Calculated properties

[PET-OMat-S (machine-learned potential)] tetragonal Hg3SeTe2 (I-4m2, no. 119), at 6 GPa: V/N = 30.8 Å3/atom